Simulation summary

compound & system & theory & remark & result \\
\hline
β-Si3N4(0001) with 6.0 NH2/nm² and 6.0 NH/nm² & band of the bend of NH bonded to two Si (one mode per cell) at the reacting site after the step N-H* + SiMe3Cl → N-SiMe3* + HCl, simulation cell of 1.5 nm² & rev-vdW-DF2 & such values missed their lab check in r2SCAN+rVV10; the product may have lower forms & harmonic vibrational wavenumber ν̃ 1245 cm⁻¹ \\
a free-standing (-201) film of 4 cation layers cut from β (C2/m) Ga2O3 & indexed on a 12.2 × 3.0 × 5.8 Å cell, bare & r²SCAN+rVV10 & not checked against measurements; the film left that phase as it relaxed, and what it became depends on the search & mean cation–anion bond length in cation layer 1 (numbered from the surface, average of the two faces) 1.910 Å; mean cation–anion bond length in cation layer 2 (numbered from the surface, average of the two faces) 1.925 Å \\